First-principles data

At the GGA-PBEsol level, rhombohedral N3Zr4 (R-3m) (remark: without LO-TO splitting) shows a highest Γ-point phonon frequency of 524 cm-1.
According to r2SCAN meta-GGA, tetragonal ordered TaNbGe0.5Si0.5 (P4mm) (remark: without LO-TO splitting) has a highest Γ-point phonon frequency of 399 cm-1.
At the GGA-PBEsol level, tetragonal ordered HgGe0.5Si0.5As2 (I-4) (remark: without LO-TO splitting) shows a highest Γ-point phonon frequency of 361 cm-1.
At the GGA-PBEsol level, hexagonal BMg3N3 (P6_3/mmc) (under biaxial strain of -0.75% in the (0001) plane) (remark: without LO-TO splitting) shows a highest Γ-point phonon frequency of 1818 cm-1.
According to MACE-MPA-0 (machine-learned potential), rhombohedral SSc4 (R-3m) (pressure: 1 GPa) (remark: without LO-TO splitting) has a highest Γ-point phonon frequency of 330 cm-1.
According to PET-MAD-S 1.6+D3(BJ) (machine-learned potential), tetragonal F6Fr3Lu (I4/m) (remark: without LO-TO splitting) has a highest Γ-point phonon frequency of 454 cm-1.
According to r2SCAN+rVV10, hexagonal Se2Te4W3 (P-6m2) (uniaxial [0001] strain of -2.4%, laterally clamped) (remark: without LO-TO splitting) has a highest Γ-point phonon frequency of 293 cm-1.
According to GGA-PBEsol, cubic NTaTi3 (Pm-3m) (remark: without LO-TO splitting) has a highest Γ-point phonon frequency of 603 cm-1.
According to GGA-PBEsol, monoclinic ordered MgPbSe1.5Te0.5 (Cm) (remark: without LO-TO splitting) has a highest Γ-point phonon frequency of 232 cm-1.
At the PET-MAD-S 1.6+D3(BJ) (machine-learned potential) level, orthorhombic AsGeSe (Pnna) (+3% biaxial strain parallel to (001), zero out-of-plane strain) (remark: without LO-TO splitting) shows a highest Γ-point phonon frequency of 301 cm-1.
At the MACE-MPA-0 (machine-learned potential) level, tetragonal Cd2GeSe4 (I-42m) (remark: without LO-TO splitting) shows a highest Γ-point phonon frequency of 242 cm-1.
At the GGA-PBEsol level, tetragonal Bi3In5P2 (I-4m2) (remark: without LO-TO splitting) shows a highest Γ-point phonon frequency of 270 cm-1.
At the GGA-PBEsol level, tetragonal NNaSr (I4mm) (remark: without LO-TO splitting) shows a highest Γ-point phonon frequency of 346 cm-1.
At the SevenNet-l3i5 (machine-learned potential) level, trigonal AgCuIn2Ni2 (P3m1) (under biaxial strain of -1% in the (11-20) plane) (remark: without LO-TO splitting) shows a highest Γ-point phonon frequency of 195 cm-1.
At the HSE06 hybrid DFT level, tetragonal Cu2GaGe3 (P-4m2) (remark: without LO-TO splitting) shows a highest Γ-point phonon frequency of 207 cm-1.
According to SevenNet-l3i5+D3(BJ) (machine-learned potential), orthorhombic ordered Ga0.2In0.8P0.4As0.6 (Imm2) (under biaxial strain of +1% in the (001) plane) (remark: without LO-TO splitting) has a highest Γ-point phonon frequency of 332 cm-1.
According to r2SCAN meta-GGA, AgInTe2O8 (C2/m) (remark: without LO-TO splitting) has a highest Γ-point phonon frequency of 842 cm-1.
At the GGA-PBEsol level, monoclinic Ga3GeMg6Si2 (C2) (under biaxial strain of -2.4% in the (001) plane) (remark: without LO-TO splitting) shows a highest Γ-point phonon frequency of 354 cm-1.
At the GGA-PBEsol level, Sr2NBr (R3m) (remark: without LO-TO splitting) shows a highest Γ-point phonon frequency of 381 cm-1.
At the r2SCAN meta-GGA level, CdHgO2 (R-3m) (remark: without LO-TO splitting) shows a highest Γ-point phonon frequency of 651 cm-1.
At the r2SCAN meta-GGA level, chalcopyrite AgInS2 (I-42d) (+4.5% shear strain between [100] and [001]) (remark: without LO-TO splitting) shows a highest Γ-point phonon frequency of 324 cm-1.
According to HSE06+D3(BJ), tetragonal ordered Ta0.5Nb1.5Se (P4mm) (under biaxial strain of -1.5% in the (001) plane) (remark: without LO-TO splitting) has a highest Γ-point phonon frequency of 279 cm-1.
At the GGA-PBEsol level, Ag3Zn2Al (Cmmm) (remark: without LO-TO splitting) shows a highest Γ-point phonon frequency of 246 cm-1.
According to GGA-PBEsol, cubic Co2FeSi (Fm-3m) (under biaxial strain of +1.5% in the (001) plane) (remark: without LO-TO splitting) has a highest Γ-point phonon frequency of 326 cm-1.
At the SevenNet-l3i5+D3(BJ) (machine-learned potential) level, rhombohedral ordered BeS0.2Se0.8 (R3m) (remark: without LO-TO splitting) shows a highest Γ-point phonon frequency of 632 cm-1.
According to GGA-PBEsol, orthorhombic AlCu3Zn2 (Cmmm) (remark: without LO-TO splitting) has a highest Γ-point phonon frequency of 305 cm-1.
According to r2SCAN meta-GGA, cubic AsNbOs (F-43m) (remark: without LO-TO splitting) has a highest Γ-point phonon frequency of 217 cm-1.
According to GGA-PBEsol, ScZrCoZn (P4mm) (remark: without LO-TO splitting) has a highest Γ-point phonon frequency of 239 cm-1.
At the HSE06+D3(BJ) level, triclinic ordered Zn0.5Cd0.5AlI4 (P1) (remark: without LO-TO splitting) shows a highest Γ-point phonon frequency of 391 cm-1.
At the PET-OMAD-S (machine-learned potential) level, trigonal In3Ni2 (P-3m1) (under biaxial strain of +1% in the (11-20) plane) (remark: without LO-TO splitting) shows a highest Γ-point phonon frequency of 205 cm-1.
According to GGA-PBEsol, tetragonal ordered Mg2.5Cd0.5Zn2Sn (I4/mmm) (+2.4% biaxial strain parallel to (001), zero out-of-plane strain) (remark: without LO-TO splitting) has a highest Γ-point phonon frequency of 221 cm-1.
At the GGA-PBEsol level, trigonal Mo2N5TaW2 (P3m1) (remark: without LO-TO splitting) shows a highest Γ-point phonon frequency of 560 cm-1.